When L12 Al3Tm is calculated with DFT (r2SCAN), the states at the Fermi level is 0.28 per eV per atom.

When La3AuIn2 (P4/mmm) is calculated with DFT (r2SCAN), the volume is 29.5 Å³/atom.

When Rh4RuY5 (P4/mmm) is calculated with DFT (r2SCAN), the volume is 19.9 Å³/atom.

We ran r2SCAN+rVV10 on Sn3PaLi2Se6 (C2/m) and found that its volume is 25.5 Å³/atom.